Calculated properties

We ran r2SCAN on HfRhNiSn (110) [F-43m, No. 216] (4.5-Å-thick slab) and found that its average distance from each atom to its closest neighbor is 2.577 angstrom, its geometric slab thickness excluding atomic radii is 2.588 angstrom and its shortest interatomic distance is 2.523 angstrom. We ran HSE06 on Sc4Rh2CoPd (10-10) [R-3m, No. 166] (3.9-Å-thick slab) and found that its calculated band gap is 0.00 eV. We ran r2SCAN on a nanosheet of Ge4S6TeSe and found that its electronic density of states near the Fermi level (within about 0.4 eV) is 0.160 states/eV per atom. When a neutral Ge-on-Al antisite (next to 3 Ge and 1 Pt) in Y2PtAl6Ge4 [R-3m] (52-atom cell, from the pure elements) is calculated with SOGGA11 (remark: doubtful: it includes the strain energy of another functional's geometry), the formation enthalpy is 1.32 eV. When a neutral indium-site vacancy (V_In) in BiInNi2O6 [R3, No. 146] (calculated in a cell of 40 atoms) is calculated with v2-sregTM, the electronic density of states near the Fermi level (within about 0.4 eV) is 0.307 states/eV per atom, the spin polarisation of the electronic states near the Fermi level is 16.89 %, the cell spin magnetic moment is 5.551 μB and the maximum local spin moment is 1.210 μB. We ran PBEsol on a silver dopant on a platinum site (Ag_Pt) (site 3 of 4) in Mg2RuPt9 [P4/mmm, No. 123] (site fraction 1/18) and found that its substitutional energy is 0.58 eV. When KIrTeSe [C2/m, No. 12] is calculated with r2SCAN, the hole effective mass mh* harmonically averaged over directions is 0.982 mₑ and the energy of mixing ΔE_mix (reference states: KIrTe2 and KIrSe2, both in space group R-3m) is 28.26 meV/atom. When an yttrium dopant on a hafnium site (Y_Hf) in a sheet of Hf3S4Se2 (site fraction 1/12) is calculated with r2SCAN+D3(BJ) (remark: doubtful), the substitutional energy is 0.17 eV.